Ca2TaPt3Ge4 [P-4m2] by r2SCAN -> stiffness coefficient c$_{44}$ 22.8 GPa
Fe$_{3}$RhO [Pm$\bar{3}$m] by r2SCAN -> stiffness coefficient c$_{44}$ 7.0 GPa
Ba$_{2}$CoIr$_{3}$O$_{12}$ [C2/m] by r²SCAN+U -> stiffness coefficient c$_{55}$ 77.2 GPa, stiffness coefficient c$_{15}$ -12.5 GPa, stiffness coefficient c$_{25}$ -1.9 GPa, stiffness coefficient c$_{35}$ -1.5 GPa
Zr$_{2}$Ru$_{4}$Ga$_{3}$ [C2/m] by r2SCAN -> stiffness coefficient c$_{46}$ 4.8 GPa
La2Cu3AlGe4 [P-4m2] by r2SCAN -> stiffness coefficient c$_{44}$ 43.5 GPa
La$_{7}$Sn$_{3}$N$_{2}$ [Cmmm] by r2SCAN -> stiffness coefficient c$_{44}$ 15.3 GPa
Mg$_{3}$ZnAl [C2/m] by r2SCAN -> stiffness coefficient c$_{44}$ 6.3 GPa, stiffness coefficient c$_{35}$ 1.2 GPa
HfVAs [Pnma] by r2SCAN -> stiffness coefficient c$_{13}$ 36.9 GPa